Calculated properties

formula; space group; system; theory; substitution energy [eV]
HfCs₂BrI₅; I4mm; Cl at the Br position (Cl_Br), 1 in every 4 substituted; r²SCAN; -0.41
Ta₂Ti₂Ge₃Si₅; C2; As at the Si position (As_Si) (next to 4 Ge, 5 Si, 3 Ta and 2 Ti), 1 in every 10 substituted; SevenNet-l3i5 (machine-learned potential); 0.20